DFT results

compound  functional  remark  thermochemical threshold at 0 K [eV]
e + RuH2(CO)4 → H + RuH(CO)4+ + 2e (dissociative ionization, gas phase)  ωB97M-V//ωB97X-D3(BJ)  not checked against measurements  9.89
gas-phase dissociative electron attachment e⁻ + GaMe3(PH3) → GaMe3⁻ + PH3  B2GP-PLYP-D3(BJ)//ωB97X-D3(BJ)  not checked against measurements  0.53
appearance of F⁺ from gaseous IrO2F2 under electron impact (co-products: IrO2F + 2 e⁻)  B2GP-PLYP-D3(BJ)//ωB97X-D3(BJ)  not checked against measurements; spin-contaminated  19.02
e + TiCl3(NH2) → Cl + TiCl2(NH2)+ + 2e (dissociative ionization, gas phase)  PBE0-D3(BJ)//ωB97X-D3(BJ)  not checked against measurements  12.05
dipolar dissociation (DD) channel e⁻ + LaBr2 → Br⁻ + [LaBr]⁺ + e⁻ (gas phase)  CCSD(T)//ωB97X-D3(BJ)  not checked against measurements  6.96
e + SiCl(NH2)2 → Cl + Si(NH2)2+ + 2e (dissociative ionization, gas phase)  ωB97M-V//ωB97X-D3(BJ)  not checked against measurements  10.92
the gas-phase ion-pair formation e⁻ + FeCl2 → FeCl⁺ + Cl⁻ + e⁻  ωB97M-V//ωB97X-D3(BJ)  not checked against measurements  9.04
the gas-phase dissociative electron attachment e⁻ + La(NH2) → La + NH2⁻  r²SCAN-D4//ωB97X-D3(BJ)  not checked against measurements; an atom's spin-orbit lowering may be too small  3.29
e + TaF4(NH2) → F + TaF3(NH2)+ + 2e (dissociative ionization, gas phase)  B2GP-PLYP-D3(BJ)//ωB97X-D3(BJ)  not checked against measurements  13.01
gas-phase dissociative electron attachment e⁻ + Ga(OMe)3 → Ga(OMe)2 + OCH3⁻  ωB97M-V//ωB97X-D3(BJ)  not checked against measurements  2.18
the gas-phase dissociative electron attachment e⁻ + MoO2ClI → MoO2I⁻ + Cl  CCSD(T)//ωB97X-D3(BJ)  not checked against measurements; some of this molecule's thresholds have a large triples correction  1.60
gas-phase dissociative electron attachment e⁻ + GeMe3I → GeMe2I⁻ + CH3  r²SCAN-D4//ωB97X-D3(BJ)  not checked against measurements  0.94
the gas-phase dissociative electron attachment e⁻ + SnMeBr2 → SnBr2 + CH3⁻  B2GP-PLYP-D3(BJ)//ωB97X-D3(BJ)  not checked against measurements  0.95
gas-phase dissociative ionization e⁻ + WCp(NO) → W(NO)⁺ + Cp + 2 e⁻  r²SCAN-D4//ωB97X-D3(BJ)  not checked against measurements; a ground state's spin is unsure  12.27
gas-phase dissociative electron attachment e⁻ + GaMePh → GaPh⁻ + CH3  PBE0-D3(BJ)//ωB97X-D3(BJ)  not checked against measurements  1.13
gas-phase ion-pair formation e⁻ + Zn(allyl)Me → Zn(allyl)⁺ + CH3⁻ + e⁻  r²SCAN-D4//ωB97X-D3(BJ)  not checked against measurements  9.96